Task: estimate the DFT (r2SCAN) result for Sn3Ge2SiC2 [Pm, monoclinic].
Answer: mean nearest-neighbor distance d_NN(Ge) 2.171 Å and mean nearest-neighbor distance d_NN(Sn) 2.390 Å

Q: What does DFT (r2SCAN) give for SnGe2Si3C2 [Pm, monoclinic]?
A: The mean nearest-neighbor distance d_NN(Ge) is 2.104 Å and the mean nearest-neighbor distance d_NN(Sn) is 2.198 Å.